RhCo₄ (space group I4/m), at 16 GPa / PBEsol+SOC / DOS within ~0.2 eV of E_F: 1.559 states/eV per atom / largest on-site spin moment: 1.513 μ_B / maximum magnitude of the site-projected orbital moment: 0.064 μ_B
Mo₇W₅ (space group P2/m), +2% biaxial strain in the (001) plane, other dimensions held / PBEsol / R(589 nm): 59.64 % / optical constant k at λ = 589 nm: 3.819 / real refractive index (193 nm): 0.829 / optical constant k at λ = 193 nm: 3.132
Ga₁₂AuPtSr₂ (space group I4/mmm), +3% biaxial strain in the (100) plane / LDA / computed band-gap energy: 0.00 eV
AlCo₂Si (space group Fm3̄m), spins alternating (110) planes / r²SCAN / net magnetic moment μ: 0.00 μ_B/atom